DFT results

Crystal; Symmetry; System; Functional; Result
Hf₃N₂O₃; Cmcm; under 2 GPa; rSCAN; calculated band gap 3.8 eV
Pb8S2Se3Te3; Pmm2; +1% uniaxial strain along [001]; HSE06@PBE; calculated smallest direct gap 0.983 eV